First-principles data

With r2SCAN meta-GGA, we obtain for cubic MgPdAgIn (F-43m) (remark: metallic, and in good metals electrons carry most of the heat) an electronic thermal conductivity κe at 300 K estimated using the Wiedemann-Franz law of 120 W/(m K), a bulk-to-shear modulus ratio of 3.10, a longitudinal acoustic velocity of 4.17 km/s, a transverse sound velocity of 1.98 km/s, an average speed of sound of 2.23 km/s, a Debye characteristic temperature of 255 K and a κph,min of 0.67 W/(m K). With r2SCAN meta-GGA, we obtain for rhombohedral Ra3Yb4O9 (R32) a convex hull distance ΔE_hull of 0.0 meV atom⁻¹, an E_coh of 5.54 eV atom⁻¹, a density of 9.37 g/cm³ and a ΔEf with SOC of -3.194 eV atom⁻¹. With r2SCAN shifted to the HSE06 gap, we obtain for Sn2OF5 (C2/m) an optical absorption edge at 1 μm⁻¹ (direct transitions only) of 3.94 eV, a theoretical blueshift of the absorption onset from the bandgap of 0.62 eV, an optical absorption edge at 10 μm⁻¹ (direct transitions only) of 4.47 eV, a direct optical absorption coefficient α at λ = 589 nm of 0.00 per μm and an ideal solar cell efficiency for a 0.5 μm thick absorber with direct absorption only of 0.0 %. With r2SCAN meta-GGA, we obtain for hexagonal ThHg2 (P6_3/mmc) a DOS at the Fermi level of 0.26 per eV per atom. Calculations on orthorhombic Sr3GeS4 (Pmm2) with r2SCAN+rVV10 yield an electron occupation of the 4s subshell per germanium atom of 1.9, a normalized first moment of the occupied Ge 4s projected density of states about the VBM of -6.30 eV, an electron occupation of the 4p subshell per germanium atom of 1.9, an electron occupation of the 3p subshell per sulfur atom of 5.2 and a normalized first moment of the occupied S 3p projected density of states about the VBM of -1.83 eV. With r2SCAN meta-GGA, we obtain for K2UO2S2 (C2/m) an O-site Vzz of 0.98 ×10²¹ V/m², an EFG asymmetry parameter η at the O site of 0.68, a modulus of the oxygen nuclear quadrupole coupling e²Qq/h of 0.607 MHz, an O NQR frequency ν_NQR (highest line) of 0.169 MHz, a S-site Vzz of -5.04 ×10²¹ V/m² and an EFG asymmetry parameter η at the S site of 0.07. With r2SCAN meta-GGA, we obtain for Ni5PdAl6 (Cmmm) an ε2 at 3 eV excluding the intraband (Drude) term of 14 and an ε2 at 5 eV excluding the intraband (Drude) term of 8.4. Calculations on monoclinic BaCuGaP2 (C2/m) with r2SCAN meta-GGA yield an avg. Bader charge (Ba) of 1.34 e, an avg. Bader charge (Cu) of 0.24 e, an avg. Bader charge (Ga) of 0.77 e and an avg. Bader charge (P) of -1.18 e. With r2SCAN meta-GGA, we obtain for rhombohedral CeIr3 (R-3m) an average Bader volume per Ce atom of 17.9 Å³ and an average Bader volume per Ir atom of 17.7 Å³. Calculations on tetragonal CrAl14 (P4_2/mnm) with r2SCAN meta-GGA yield a Cr 3d PDOS at EF (states/eV/Cr atom) of 0.88 and an Al 3p PDOS at EF (states/eV/Al atom) of 0.24. With r2SCAN meta-GGA, we obtain for cubic SrNi3P3 (Pm-3n) a plasma energy of 4.23 eV, an rms Fermi velocity ⟨v_F²⟩^(1/2) of 4.35 ×10⁵ m/s and an interconnect figure of merit ρλ of 13.4 ×10⁻¹⁶ Ω m². Calculations on cubic MgTiZn2 (Fm-3m) with r2SCAN meta-GGA yield a DOS at the Fermi level of 0.40 per eV per atom.